1. atomic O adsorbed on Mo/Si-terminated tetragonal MoSi2(110): optB88-vdW//rev-vdW-DF2 (remark: the same calculation in rev-vdW-DF2 missed its lab check) formation energy (against H2O(g) and H2(g)) -1.10 eV
2. F on O's site in amorphous In-Ga-Zn oxide (In:Ga:Zn = 1:1:4), at an O site originally bonded to Ga at 1.85 Å, Ga at 1.85 Å, Zn at 1.92 Å, Fermi level at the conduction band minimum, against ½F2 and ½O2: DD-PBE0 (remark: a learned potential made the glass; not checked against measurements; one site in one model) formation energy (charge +1) 0.08 eV
3. Si vacancy near the interface of SiO2 on 4H-SiC(11-20), 0.7 Å into the 4H-SiC from interface 2, at a site bonded to 3 C + 1 O, Fermi level at the VBM of 4H-SiC, against Si: HSE06 (remark: one site in one model; the defect moves or rebonds away from this site; not checked against measurements) formation energy (charge 0) 4.61 eV
4. AlO adsorbate on Mo(111): optB88-vdW//rev-vdW-DF2 (remark: the same calculation in rev-vdW-DF2 missed its lab check) formation energy (against Al(s), H2O(g) and H2(g)) -2.85 eV
5. chlorine incorporated in place of oxygen in an amorphous InGaZnO$_4$ network quenched at 3 kelvin per picosecond, O site originally coordinated by Zn (1.99 Å) and two In (2.03, 2.05 Å), E$_F$ at the CBM, referenced to ½Cl$_2$ and ½O$_2$: HSE06 (relaxed in HSE06) (remark: a learned potential made the glass; not checked against measurements; one site in one model) formation energy (charge +1) 1.33 eV
6. CCHCHC adsorbed on O-precovered Ir(111) with 5.8 O atoms per nm², simulation cell of 1.03 nm² in the surface plane: rev-vdW-DF2 (remark: this method missed its lab check on clean surfaces) formation energy (against CH4(g) and H2(g)) 4.81 eV, change in adsorption energy from the clean surface (positive if weaker) 1.04 eV
7. CN adsorbate on Co(0001): r2SCAN+rVV10//rev-vdW-DF2 (remark: the same calculation in rev-vdW-DF2 missed its lab check) formation energy (against CH4(g), NH3(g) and H2(g)) 2.11 eV
8. adsorbed CHCHCHCC on the Si-terminated (111) surface of CoSi$_2$ at a preadsorbed Si coverage of 16.1 atoms nm⁻², simulation cell of 1.12 nm² in the surface plane: RPBE//rev-vdW-DF2 (remark: the same calculation in rev-vdW-DF2 missed its lab check on clean surfaces) formation energy (against CH4(g) and H2(g)) 8.91 eV, change in adsorption energy from the clean surface (positive if weaker) 0.73 eV
9. adsorbed SiBr on Si-terminated Mo$_3$Si(110): optB88-vdW//rev-vdW-DF2 (remark: the same calculation in rev-vdW-DF2 missed its lab check) formation energy (against SiH4(g), HBr(g) and H2(g)) -1.49 eV
10. ZnCl adsorbed on Ru(0001): r2SCAN+rVV10//rev-vdW-DF2 (remark: the same calculation in rev-vdW-DF2 missed its lab check; some starts fell apart, so it may be short-lived) formation energy (against Zn(s), HCl(g) and H2(g)) -1.72 eV
11. an O vacancy near the interface of amorphous Al2O3 on amorphous InGaZnO4, 2.5 Å into the amorphous InGaZnO4 from interface 2, at a site bonded to 1 Ga + 2 In + 1 Zn, Fermi level at the VBM of amorphous InGaZnO4, against O2 molecules: HSE06 (remark: one site in one model; a nearby site is lower; a lower state of another sort isn't counted; not checked against measurements) formation energy (charge +1) 2.26 eV
12. an interstitial N2 molecule in amorphous In-Zn oxide (In:Zn = 1:5), at a site beside a void where it rests at charge 0 as an N2 molecule, with N bonded to Zn at 2.48 Å, and N bonded to no metal, Fermi level at the conduction band minimum, against N2 gas: HSE06 (remark: a learned potential made the glass; not checked against measurements; without dispersion; one site in one model) formation energy (charge 0) 2.29 eV
13. surface-bound Rh(c-CCHCHCHCH) on Rh (211): r2SCAN+rVV10//rev-vdW-DF2 (remark: the same calculation in rev-vdW-DF2 missed its lab check; the slab's lower magnetic state isn't used) formation energy (against Rh(s), CH4(g) and H2(g)) 4.97 eV
14. SiClI2 adsorbed on Si-terminated ZrSi2(021) (axes c < a < b): r2SCAN+rVV10//rev-vdW-DF2 (remark: the same calculation in rev-vdW-DF2 missed its lab check) formation energy (against HCl(g), SiH4(g), HI(g) and H2(g)) -3.63 eV
15. adsorbed TiCl on Al-terminated Al$_3$Ti(110): rev-vdW-DF2 (remark: this method missed its lab check) formation energy (against Ti(s), HCl(g) and H2(g)) -1.54 eV
16. nitrogen substituting for oxygen in amorphous indium zinc oxide with In:Zn = 5:1, n-type limit (E$_F$ at the CBM), chemical potentials set by ½N$_2$ and ½O$_2$, original first shell of the O site: Zn at 2.07 Å, In at 2.16, 2.19 and 2.33 Å: DD-PBE0 (remark: a learned potential made the glass; not checked against measurements, and a related check on crystals missed; one site in one model; includes a lasting rearrangement of the glass) formation energy (charge +1) 5.18 eV
17. CH$_3$NC(CH$_3$)NCHO adsorbate on Cu(111): r2SCAN+rVV10//rev-vdW-DF2 (remark: the same calculation in rev-vdW-DF2 missed its lab check) formation energy (against CH4(g), NH3(g), H2O(g) and H2(g)) 4.77 eV
18. CH$_3$NHCH$_2$CH$_2$ on Ni/Si-terminated NiSi(111): rev-vdW-DF2 (remark: this method missed its lab check) formation energy (against CH4(g), NH3(g) and H2(g)) 0.99 eV
19. SiBr$_3$* on Si-terminated HfSi(210) (cell axes b < c < a): RPBE//rev-vdW-DF2 (remark: the same calculation in rev-vdW-DF2 missed its lab check) formation energy (against HBr(g), SiH4(g) and H2(g)) -3.15 eV
20. Al(CH$_3$)$_2$ on Al-terminated θ-CuAl$_2$(001) with 6.8 preadsorbed CH$_3$ per nm², simulation cell of 1.46 nm² in the surface plane: r2SCAN+rVV10//rev-vdW-DF2 (remark: the same calculation in rev-vdW-DF2 missed its lab check on clean surfaces; the surface itself rearranges; the layer rearranges into a higher form than its reference, and a lower one may exist) formation energy (against Al(s), CH4(g) and H2(g)) 1.19 eV, change in adsorption energy from the clean surface (positive if weaker) 0.44 eV
21. Ta(NH$_3$)F$_2$(ads) on nitrogen-terminated ε-TaN(10$\bar{1}$1): rev-vdW-DF2 (remark: this method missed its lab check) formation energy (against Ta(s), HF(g), NH3(g) and H2(g)) -4.91 eV
22. CoH on Co/Si-terminated CoSi(100): RPBE//rev-vdW-DF2 (remark: the same calculation in rev-vdW-DF2 missed its lab check) formation energy (against Co(s) and H2(g)) 0.42 eV
23. Cp adsorbed on Al/Ni-terminated NiAl(110) precovered with 12.8 Al per nm², 0.94 nm² cell: rev-vdW-DF2 (remark: this method missed its lab check on clean surfaces) formation energy (against CH4(g) and H2(g)) 5.18 eV, change in adsorption energy from the clean surface (positive if weaker) -0.20 eV
24. an O vacancy near the interface of amorphous HfO2 on amorphous InGaZn4O7, 5.5 Å into the amorphous HfO2 from interface 2, at a site bonded to 4 Hf, Fermi level at the VBM of amorphous InGaZn4O7, against O2 molecules: HISS (remark: one site in one model; a nearby site is lower; a lower state of another sort isn't counted; not converged with the cell's size; a lower structure may be missing; not checked against measurements) formation energy (charge +2) -2.56 eV